Formula, Space group, Case, Functional, Remark, Result
SrPtO3, R-3, "(10-11) surface, 9.2 Å film", MS1, -, calculated band-gap energy 0.38 eV
MgBeSn2As4, I-4, "(100) facet, 5.8 Å thin film", r2SCAN, -, conduction band minimum below the vacuum level 4.20 eV
ZrPtNi2Pd2, Imm2, -, PBEsol, -, average DOS within approximately ±0.4 eV of the Fermi level 0.969 states/eV per atom; VRH shear modulus G 88.51 GPa; modulus of elasticity (Hill average) 233.4 GPa; maximum zone-centre phonon frequency ω_max of the modelled cell 369.2 cm^-1; ν_VRH 0.319; polycrystalline longitudinal elastic wave velocity v_l 5.257 km s⁻¹
Al6AsN5, P31m, -, HSE06, doubtful: it includes the strain energy of another functional's geometry, E_form -1.18 eV atom⁻¹
Zr2PdGe2, P4/mbm, "B_i⁰, supercell size: 30 atoms, reference: pure elements", BEEF-vdW, doubtful: it includes the strain energy of another functional's geometry, defect formation energy 0.08 eV
Sr2PdZnAl6, R-3, "Si_Al, 1-in-24 replacement", OFR2, doubtful: it includes the strain energy of another functional's geometry, substitution energy E_sub 0.47 eV
La4Y2O9, P1, "F_O (site 8 of 9), 1-in-18 replacement", PBEsol, doubtful: it relaxed to a cell whose proportions differ from the given one's by over 8%, net μ_spin per cell 1 μB; maximum local spin moment 0.068 μB
Hf5In3, P4/mmm, -, PBEsol, -, E_form -0.21 eV atom⁻¹
Rb4AuICl2, P2/m, "S substituting for Cl (site 2 of 2), 1 in 8", r2SCAN, -, net μ_spin per cell 1 μB; maximum local spin moment 0.876 μB
MnFe2Co, Pmm2, -, PBEsol, without LO-TO splitting, ω_max(Γ) 330 cm^-1
Zr3Pd4Sb4, I-42m, "Sb_i⁰, supercell size: 33 atoms, reference: pure elements", SevenNet-0 (machine-learned potential), -, defect formation energy 0.22 eV
Mg2FeGa3, P6_3/mmc, -, PBEsol, -, bulk modulus 86 GPa
Hf6PtSe2, P-62m, -, PET-MAD-S 1.6 (machine-learned potential), -, bulk modulus 138 GPa
Zr2InGa2, P4/mbm, "Zr_i⁰, supercell of 30 atoms", r2SCAN, -, average DOS within approximately ±0.4 eV of the Fermi level 0.491 states/eV per atom
Sc4Ag2CuAl, R-3m, "Mg substituting for Ag, 1 in 8", r2SCAN+D3(BJ)+SOC, -, average DOS within approximately ±0.4 eV of the Fermi level 0.753 states/eV per atom
Mn2Fe2Co, R-3m, -, MACE-MPA-0 (machine-learned potential), -, bulk modulus 159 GPa